According to HSE06 ΔSCF on r²SCAN+rVV10 geometries, a C atom (in C2H5O; bonded to 2 H, O and C) of reacted EtOH (split into C2H5O (on C) and H (on C)) on bare diamond(100), with symmetric dimers (2×1) (coverage 0.99 per nm²) (remark: not checked against measurements; other products may be lower) has a core-level C 1s binding-energy shift (relative to C bonded to 2 H, O and C in gaseous EtOH) of -0.71 eV.
According to PBEsol ΔSCF on r²SCAN+rVV10 geometries, a C atom (in C5H15N2O3Sn; bonded to 3 H and N; one of 4 alike) of the adsorbed product of the step O-SnMe(NMe2)2* + O3 → O-Sn(NMe2)2(OOOMe)* (earlier: SnMe(NMe2)3 binds at O-H and loses NMe2 as HNMe2) on α-cristobalite SiO2(101) with 4.9 single silanols per nm² (coverage 0.61 per nm²) (remark: not checked against measurements; the product may have lower forms) has a core-level C 1s binding-energy shift (relative to C bonded to 3 H and N in gaseous SnMe(NMe2)3) of 0.50 eV.
According to PBEsol ΔSCF on r²SCAN+rVV10 geometries, a C atom (bonded to H and 2 C) of intact adsorbed 2,2,6,6-tetramethyl-3,5-heptanedione (enol) on amorphous Al₂O₃ with a surface OH density of 7.2 nm⁻² (coverage 0.45 per nm²) (remark: not checked against measurements; one small patch, and a learned potential made the glass; the surface is metastable, as it has a lower form) has a core-level C 1s binding-energy shift (relative to C bonded to H and 2 C in gaseous Hthd) of 0.25 eV.
At the r²SCAN ΔSCF on r²SCAN+rVV10 geometries level, a C atom (bonded to H and 2 C, and to Ir of the surface; one of 5 alike) of intact adsorbed aniline on clean Ir(111) (coverage 0.98 per nm²) (remark: not checked against measurements) shows a core-level C 1s binding-energy shift (relative to C bonded to H and 2 C in gaseous aniline, a mean over 5 such atoms, after adding the adsorbate-free surface's work function) of 0.04 eV, an initial-state part of the C 1s shift (relative to C bonded to H and 2 C in gaseous aniline, a mean over 5 such atoms, after adding the adsorbate-free surface's work function) of 2.74 eV and a final-state (screening) part of the C 1s shift (relative to C bonded to H and 2 C in gaseous aniline, a mean over 5 such atoms, after adding the adsorbate-free surface's work function) of -2.70 eV.
According to RPBE ΔSCF on r²SCAN+rVV10 geometries, a C atom (in C4H10NSi; bonded to 2 H and Si, and to 3 Ti of the surface) of reacted SiMe2(NMe2)2 (split into C4H10NSi (on Ti), 2 × H (on Ti) and C2H6N (on Ti)) on clean Ti(0001) (coverage 0.84 per nm²) (remark: not checked against measurements; other products may be lower) has a core-level C 1s binding-energy shift (relative to C bonded to 3 H and Si in gaseous SiMe2(NMe2)2, after adding the adsorbate-free surface's work function) of -1.50 eV.
At the r²SCAN ΔSCF on HSE06 geometries level, a C atom (bonded to 1 C at 1.73 Å and 3 Si at 1.90 to 2.00 Å; bonded to the added C; 1.2 Å into the 4H-SiC from the interface) at C on Si's site (charge 0; 2.0 Å into the 4H-SiC from the interface) in a stack of SiO₂/4H-SiC(11̄00) stack (remark: atoms' shifts narrowly missed their lab check; one small model of the interface) shows a core-level C 1s binding-energy shift (relative to the mean line inside the 4H-SiC without the defect) of 0.79 eV.
At the PBEsol ΔSCF on r²SCAN+rVV10 geometries level, a C atom (bonded to 3 H and N; one of 8 alike) of intact adsorbed Hf(NMe2)4 on bare MgO(100) (coverage 0.71 per nm²) (remark: not checked against measurements) shows a core-level C 1s binding-energy shift (relative to C bonded to 3 H and N in gaseous Hf(NMe2)4, a mean over 8 such atoms) of -0.92 eV.
At the r²SCAN ΔSCF on r²SCAN+rVV10 geometries level, a C atom (bonded to 3 H and C; one of 2 alike) of intact adsorbed iPrOH on clean Ta(110) (coverage 0.81 per nm²) (remark: not checked against measurements; at best metastable, as a reacted form is lower) shows a core-level C 1s binding-energy shift (relative to C bonded to 3 H and C in gaseous iPrOH, a mean over 2 such atoms, after adding the adsorbate-free surface's work function) of -0.38 eV, an initial-state part of the C 1s shift (relative to C bonded to 3 H and C in gaseous iPrOH, a mean over 2 such atoms, after adding the adsorbate-free surface's work function) of 1.62 eV and a final-state (screening) part of the C 1s shift (relative to C bonded to 3 H and C in gaseous iPrOH, a mean over 2 such atoms, after adding the adsorbate-free surface's work function) of -2.00 eV.
At the HSE06 ΔSCF on r²SCAN+rVV10 geometries level, a C atom (in C3H7O; bonded to H, O and 2 C) of reacted iPrOH (split into C3H7O (on Hf) and H (on O)) on bare monoclinic HfO2(001) (coverage 0.95 per nm²) (remark: not checked against measurements; the surface is metastable, as it has a lower form; other products may be lower) shows a core-level C 1s binding-energy shift (relative to C bonded to H, O and 2 C in gaseous iPrOH) of -0.46 eV.
At the HSE06 ΔSCF on r²SCAN+rVV10 geometries level, a C atom (bonded to 3 H and C) of intact adsorbed BuSH on clean (1̄11) face of ZrO₂ in the monoclinic phase (coverage 0.75 per nm²) (remark: not checked against measurements; at best metastable, as a reacted form is lower) shows a core-level C 1s binding-energy shift (relative to C bonded to 3 H and C in gaseous BuSH) of -0.93 eV.
At the RPBE ΔSCF on r²SCAN+rVV10 geometries level, a C atom (in a molecule with no bond to the surface; bonded to 3 H and Si; 3.2 Å above the adsorbate-free surface's top heavy atom; one of 2 alike) of intact adsorbed SiMe3(OMe) on Ru(0001)-(2×2) with 0.25 ML of O in hcp sites (coverage 0.99 per nm²) (remark: not checked against measurements; the hole is probably overscreened in this small cell) shows a core-level C 1s binding-energy shift (relative to C bonded to 3 H and Si in gaseous SiMe3(OMe), after adding the adsorbate-free surface's work function) of -0.13 eV.
At the r²SCAN ΔSCF on r²SCAN+rVV10 geometries level, a C atom (in CO; bonded to O, and to Al of the surface) of reacted CO2 (split into O (on Al) and CO (on Al)) on clean Al(111) (coverage 0.91 per nm²) (remark: not checked against measurements; other products may be lower) shows a core-level C 1s binding-energy shift (relative to C bonded to 2 O in gaseous CO2, after adding the adsorbate-free surface's work function) of -7.74 eV, an initial-state part of the C 1s shift (relative to C bonded to 2 O in gaseous CO2, after adding the adsorbate-free surface's work function) of -1.62 eV and a final-state (screening) part of the C 1s shift (relative to C bonded to 2 O in gaseous CO2, after adding the adsorbate-free surface's work function) of -6.12 eV.